{"compound": "N2H4 over W(110) half covered by a (2×1) O adlayer in threefold hollows", "system": "undissociated, 0.88 molecules/nm²", "method": "r²SCAN+rVV10", "shortest bond from adsorbate N to surface W [Å]": 2.29, "largest change in N-N bond length on adsorption [Å]": 0.029, "largest change in N-H bond length on adsorption [Å]": 0.011}